Crystal & Space group & Case & Theory & Remark & Result \\
\hline
α-cristobalite SiO$_{2}$(101) with a single-silanol density of 4.9 nm⁻² & - & band of the O-H stretch of OH bonded to Si (one mode per cell) at the reacting site after the step O-HfCl3* + tBuOH → O-HfCl2(OtBu)* + HCl (earlier: HfCl4 binds at O-H and loses Cl as HCl), 1.6 nm² supercell & rev-vdW-DF2 & such values missed their lab check in r2SCAN+rVV10; the product may have lower forms & harmonic wavenumber 3659 cm-1 \\
1 ML Ge/Si(001)-2×1, otherwise clean & - & band of the symmetric Si-H stretch of SiH2 bonded to two Ge (one mode per cell) at the reacting site before the step SiH2* → SiH* + H* (bridging neighbouring atoms of two dimers in one row (Ge and Ge)), 2.4 nm² supercell & rev-vdW-DF2 & - & harmonic wavenumber 2066 cm-1 \\
ferroelectric orthorhombic HfO$_{2}$ & - & Mg$_\text{Hf}$-N$_\text{O}$, charge +3, at a 3-fold site of O, C1 symmetry, local vibrational mode: the 2nd highest of 3, an asymmetric O-N-O stretch & PBEsol at r2SCAN's lattice & its lab check passed, but had no case like this & harmonic wavenumber 1232 cm-1 \\
β-Si3N4(0001) with 6.0 NH2 and 6.0 NH per nm² & - & band of the bend of NH bonded to two Si (the 3rd highest in wavenumber of 3 such; one mode per cell) at the reacting site after the step N-H* + Si(nPr)Cl3 → N-Si(nPr)Cl2* + HCl, 1.5 nm² cell & rev-vdW-DF2 & such values missed their lab check in r2SCAN+rVV10; the product may have lower forms & harmonic wavenumber 937 cm-1 \\
bare Ru(0001) surface & - & band of the symmetric N-C stretch of CH3 bonded to N (5 modes per cell) at the reacting site after the step Ta(NMe2)5 → Ta(NMe2)4* + NMe2*, 1.0 nm² supercell & r2SCAN+rVV10 & such values missed their lab check in r2SCAN+rVV10; the product may have lower forms & harmonic wavenumber (intensity-weighted mean) 966 cm-1; harmonic wavenumber with D in place of H 846 cm-1 \\
OH-terminated amorphous InGaZnO$_{4}$ (6.9 OH nm⁻²) & - & band of the Al-O stretch of OH bonded to Al and In (mixed with the Al-O stretch of O bonded to Al and two Zn; one mode per cell) at the reacting site after the step O-H* + O-AlCl2* → (O)2AlCl* + HCl (earlier: AlCl3 monomer binds at O-H and loses Cl as HCl), 1.2 nm² supercell & PBEsol & such values missed their lab check in r2SCAN+rVV10; one small patch, and a learned potential made the glass; other bonds also changed, which the equation doesn't show; the product may have lower forms & harmonic wavenumber 688 cm-1 \\
wurtzite GaN & P6$_{3}$mc, No. 186 & B$_\text{Ga}$-In$_\text{Ga}$, charge +1, C1 symmetry, local vibrational mode: the 2nd highest of 9 & r²SCAN & - & harmonic wavenumber 914 cm-1; harmonic wavenumber (¹⁰B in place of ¹¹B at the defect's B) 941 cm-1 \\